Computed values

amorphous InGaZnO₄ with a low mass density of 4.75 g cm⁻³, O atom (bonded to 2 In and 2 Ga; 3.35 Å from the defect) at an O vacancy (charge 0; the missing O was bonded to 1 In, 1 Ga and 1 Zn; nearest metals In at 1.7 Å, Ga at 1.7 Å, Zn at 2.4 Å, Ga at 3.0 Å and Zn at 3.7 Å); HSE06 on r2SCAN geometries (remark: such values missed their lab check; a learned potential made the glass); C_Q (e²qQ/h) of ¹⁷O 4.19 MHz